DFT results

When the reaction Ni(iPr-dad)2* → Ni(CH3CH(CH2)NCHCHNCH(CH3)CH3)(iPr-dad)* + H* on Al-terminated NiAl(100) (iPr-dad: 1,4-diisopropyl-1,4-diazabutadiene) is calculated with optB88-vdW//rev-vdW-DF2 (remark: this method puts whole depositions too far uphill), the Δ_rE for separately adsorbed species is -4.16 eV.
We ran rev-vdW-DF2 on the conversion of adsorbed CH3CH2OH to adsorbed CH2CH2OH plus adsorbed hydrogen on Ru(0001) covered beforehand by 1.3 DMBD per nm² (1.59 nm² cell, dmbd: 2,3-dimethylbutadiene) (remark: not checked against measurements) and found that its Δ_rE for separately adsorbed species is -0.12 eV.